DFT results

Formula; Symmetry; Method; Result
Na2BeC4; I-42d; GGA-PBEsol; total magnetic moment per atom 0.0 μB per atom
Tl7Fe2O2Cl8; P4/mmm; r²SCAN; formation energy per atom -1.2 eV atom⁻¹
Lu4O5S; P21/m; r²SCAN; "mass density 9.65 g/cm³; cohesive energy of the solid 7.03 eV atom⁻¹"
TlMnO(PO4); Pnma; r2SCAN+U; formation energy per atom -1.9 eV atom⁻¹
PaNiP; I41md; r²SCAN; total magnetic moment per atom 0.0 μB per atom
Mg5O4Te; P4/nmm; r2SCAN+rVV10; "shear modulus 37 GPa; E 91 GPa"
Fe3TiO5; P1; r2SCAN+U; "largest atomic magnetic moment 3.50 μ_B; magnetic polarization J 0.97 T; energy of the lowest non-ferromagnetic order relative to the ferromagnetic state -11 meV per magnetic atom"
RbZnSb2; I4/mmm; r²SCAN; total magnetic moment per atom 0.0 μB per atom
Li2CuN; P6/mmm; r2SCAN+rVV10; total magnetic moment per atom 0.0 μB per atom
Li3RhH6; P21/c; r²SCAN; formation energy per atom -0.4 eV atom⁻¹
Nb3SbTe3; P63/m; r2SCAN+rVV10; formation energy per atom -0.5 eV atom⁻¹
Ruddlesden–Popper KEuTiO4; P4/nmm; r²SCAN; mean atomic volume 14 Å^3/atom
CaBe2N2; Pnma; r²SCAN; "shear modulus 67 GPa; E 158 GPa"
Na(ClO4)He4; F-43m; PBE0; "computed min. direct gap 9.03 eV; mass density 1.35 g/cm³; decomposition energy (negative if stable) 102 meV per atom"
BeFe2O4; Fd-3m; PBE+U; computed bandgap 1.3 eV
WMnB2; Amm2; r²SCAN; mean atomic volume 10 Å^3/atom